DFT results

crystal; space group; system; theory; remark; result
cubic Al8SbAs7; F-43m, no. 216; Pd interstitial, an ordered alloy; r2SCAN with HSE06 band edges; a lower state may be missing; "most positive thermodynamically stable charge state 1 e; q_min (lowest stable charge state) 0.00 e"
amorphous ternary oxide containing indium and gallium in a mole ratio of 1 to 5; -; Ga atom (bonded to 4 O at 1.82 to 1.93 Å), defect-free, quenched sample 5; r2SCAN with semicore states; "such values missed their lab check; a learned potential made the glass"; quadrupole interaction constant C_Q of the ⁷¹Ga nucleus -21.0 MHz
clean Pt(111); -; "reaction OH* → O* + H* (ligand's decomposition on a metal; following H2O → OH* + H), 1.07 nm² cell"; rev-vdW-DF2//r2SCAN+rVV10; "not checked against measurements; its electronic state is in doubt"; "forward reaction barrier, E_a,fwd 0.97 eV; activation energy for the back reaction 0.68 eV"
alpha-gallium mononitride; -; W interstitial, charge +1, spin 1/2, about Cs symmetry, nucleus: Ga with 4 N at 1.89 to 1.98 Å and 1 W at 2.71 Å, 2.71 Å from the atom with the most spin; PBEsol on HSE06 geometries; the sign means little, as η is near 1; nuclear quadrupole coupling constant (NQCC) of gallium-69 -25.7 MHz